DFT results

Compound	Case	Functional	Remark	Hf 4f7/2 binding energy (referenced to the vacuum level of the adsorbate-free surface, calibrated to one measured line) [eV]
hydroxylated monoclinic HfO2(001), with 7.6 bridging OH per nm²	surface Hf atom (bonded to 6 O, and to Br of the adsorbate; 1.1 Å below the adsorbate-free surface's top heavy atom) beside reacted HBr (split into Br (on Hf) and H (on O)), coverage 0.95 per nm²	PBEsol ΔSCF on r2SCAN+rVV10 geometries	its lab check passed, but had no case like this; its calibration, in a metal, may not carry over; other products may be lower; less sure for a transition metal in a compound	21.31